Computed values

formula & system & functional & remark & thermodynamically stable charge state for EF at the In0.5Ga0.5As valence band maximum [e] & equilibrium charge state with EF at the conduction band edge of In0.5Ga0.5As [e] \\
\hline
As dangling bond (backed by one As, one Ga and one In) with added OH near the interface of Al2O3 on As-terminated In0.5Ga0.5As(001) & site in In0.5Ga0.5As, distance to interface 2 = 1.3 Å, lower (001) face with As termination, next to Al2O3 & HISS & one site in one model; shallow levels aren't counted; a lower structure may be missing; the passivant also bonds to other atoms; the passivant doesn't stay bonded at the defect; the defect moves or rebonds away from this site; its depth differs with its charge & 0.00 & -2 \\
H interstitial near the interface of pseudomorphic In0.5Ga0.5As with InP(001) & 7.0 Å into InP from interface 1, bonded to 1 P in charge state +1 and to 1 In in charge state -1 & TASK & one site in one model; shallow levels aren't counted; its depth differs with its charge & 1 & -1 \\